First-principles data

At the r²SCAN+rVV10//rev-vdW-DF2 level, CO₂ adsorbed on the Ru(0001) surface precovered with 11.8 × 10^14 O atoms/cm² (1.02 nm² cell) (remark: the same calculation in rev-vdW-DF2 missed its lab check on clean surfaces; it binds differently on the clean surface) shows a weakening of adsorption relative to the clean surface (positive if weaker) of 0.45 eV.
At the rev-vdW-DF2 level, H adatom on Mo(110) precovered with 9.1 C atoms per nm² (1.75 nm² cell) (remark: this method missed its lab check on clean surfaces; the surface itself rearranges; the layer rearranges into a lower form than its reference; may include a further rebuilding of the surface; the clean surface's cell may differ in width) shows a weakening of adsorption relative to the clean surface (positive if weaker) of -0.56 eV.